Simulation summary

Task: estimate the r2SCAN+rVV10 result for GaAlSe3 (Cc).
Answer: effective hole mass mh* along the direction of largest mass 8.14 m0, splitting between the top two valence bands at the VBM 0.22 eV, minimum interband spacing to the next-higher band over near-edge electron states 0.57 eV and closest approach in energy of the top valence band to the next lower band around the VBM 0.13 eV

Task: estimate the r2SCAN result for Li2PbSiO4 (I-42m).
Answer: effective hole mass mh* along the direction of largest mass 1.99 m0, splitting between the top two valence bands at the VBM 1.43 eV, minimum interband spacing to the next-higher band over near-edge electron states 1.02 eV, closest approach in energy of the top valence band to the next lower band around the VBM 1.29 eV, magnitude of the exchange splitting of the conduction band edge 0.00 eV and energy separation between the VBM and the opposite-spin valence band edge 0.00 eV

Task: estimate the r2SCAN result for BaZnBe2O4 (P-62c).
Answer: effective hole mass mh* along the direction of largest mass 1.78 m0, splitting between the top two valence bands at the VBM 0.00 eV, minimum interband spacing to the next-higher band over near-edge electron states 0.25 eV and closest approach in energy of the top valence band to the next lower band around the VBM 0.00 eV

Q: What does r2SCAN+rVV10 give for Mg2PI (R-3m)?
A: The effective hole mass mh* along the direction of largest mass is 3.083 m0, the splitting between the top two valence bands at the VBM is 0.12 eV and the limited density-of-states mass mde for electrons is 1.80 m0.

Q: What does r2SCAN give for zinc orthoborate (Zn3(BO3)2) (Pnnm)?
A: The effective hole mass mh* along the direction of largest mass is 4.32 m0, the splitting between the top two valence bands at the VBM is 0.67 eV, the minimum interband spacing to the next-higher band over near-edge electron states is 1.48 eV, the closest approach in energy of the top valence band to the next lower band around the VBM is 0.47 eV, the magnitude of the exchange splitting of the conduction band edge is 0.00 eV and the energy separation between the VBM and the opposite-spin valence band edge is 0.00 eV.

Task: estimate the r2SCAN+rVV10 result for 2H-molybdenum ditelluride (P6_3/mmc).
Answer: effective hole mass mh* along the direction of largest mass 1.88 m0, splitting between the top two valence bands at the VBM 0.50 eV, minimum interband spacing to the next-higher band over near-edge electron states 0.42 eV, closest approach in energy of the top valence band to the next lower band around the VBM 0.04 eV, averaged effective mass of the heavier carrier type (electron or hole) 1.35 m0 and contrast between the preferred directions of electrons and holes 1.7

Task: estimate the r2SCAN result for KFe2AsSe (Amm2).
Answer: effective hole mass mh* along the direction of largest mass 36.86 m0, splitting between the top two valence bands at the VBM 0.02 eV, minimum interband spacing to the next-higher band over near-edge electron states 0.11 eV and closest approach in energy of the top valence band to the next lower band around the VBM 0.00 eV

Task: estimate the r2SCAN+rVV10 result for Ba2SiP4 (I-42d).
Answer: effective hole mass mh* along the direction of largest mass 0.97 m0, splitting between the top two valence bands at the VBM 0.00 eV, minimum interband spacing to the next-higher band over near-edge electron states 0.39 eV, closest approach in energy of the top valence band to the next lower band around the VBM 0.00 eV and p-type Fermi surface complexity factor Nv*K* 2.6

Task: estimate the r2SCAN+rVV10 result for Hg2GeSe4 (Pc).
Answer: effective hole mass mh* along the direction of largest mass 1.54 m0, splitting between the top two valence bands at the VBM 0.16 eV, minimum interband spacing to the next-higher band over near-edge electron states 0.70 eV and closest approach in energy of the top valence band to the next lower band around the VBM 0.07 eV

Task: estimate the r2SCAN result for Sr2Mn2CuAs3 (P6_3/mmc).
Answer: effective hole mass mh* along the direction of largest mass 1.71 m0, splitting between the top two valence bands at the VBM 0.00 eV, minimum interband spacing to the next-higher band over near-edge electron states 0.00 eV, closest approach in energy of the top valence band to the next lower band around the VBM 0.00 eV, magnitude of the exchange splitting of the conduction band edge 0.00 eV and energy separation between the VBM and the opposite-spin valence band edge 0.00 eV

Q: What does r2SCAN+rVV10 give for CsSnIBr2 (P4/mbm)?
A: The effective hole mass mh* along the direction of largest mass is 0.15 m0, the splitting between the top two valence bands at the VBM is 1.58 eV, the minimum interband spacing to the next-higher band over near-edge electron states is 0.39 eV, the closest approach in energy of the top valence band to the next lower band around the VBM is 1.46 eV, the magnitude of the exchange splitting of the conduction band edge is 0.00 eV and the energy separation between the VBM and the opposite-spin valence band edge is 0.00 eV.

Q: What does PBE give for FeP4 (P21/c)?
A: The effective hole mass mh* along the direction of largest mass is 1.27 m0, the hole density-of-states effective mass is 1.57 m0, the splitting between the top two valence bands at the VBM is 0.04 eV, the closest approach in energy of the top valence band to the next lower band around the VBM is 0.00 eV and the Nv*K* (electrons) is 2.7.

Task: estimate the r2SCAN+rVV10 result for double perovskite cesium sodium scandium chloride.
Answer: effective hole mass mh* along the direction of largest mass 2.33 m0, splitting between the top two valence bands at the VBM 0.00 eV, minimum interband spacing to the next-higher band over near-edge electron states 0.00 eV, closest approach in energy of the top valence band to the next lower band around the VBM 0.00 eV, magnitude of the exchange splitting of the conduction band edge 0.00 eV and energy separation between the VBM and the opposite-spin valence band edge 0.00 eV

Task: estimate the r2SCAN result for TlBa2TaO6 (R-3).
Answer: effective hole mass mh* along the direction of largest mass 0.93 m0, splitting between the top two valence bands at the VBM 0.01 eV, minimum interband spacing to the next-higher band over near-edge electron states 1.96 eV, closest approach in energy of the top valence band to the next lower band around the VBM 0.00 eV, magnitude of the exchange splitting of the conduction band edge 0.00 eV and energy separation between the VBM and the opposite-spin valence band edge 0.00 eV

Q: What does r2SCAN+rVV10 give for InTeI (P21/c)?
A: The effective hole mass mh* along the direction of largest mass is 2.65 m0, the splitting between the top two valence bands at the VBM is 0.09 eV, the minimum interband spacing to the next-higher band over near-edge electron states is 0.09 eV and the closest approach in energy of the top valence band to the next lower band around the VBM is 0.00 eV.

Q: What does r2SCAN give for Li10Hf2MoN8 (P21/m) (remark: or more)?
A: The effective hole mass mh* along the direction of largest mass is 50 m0.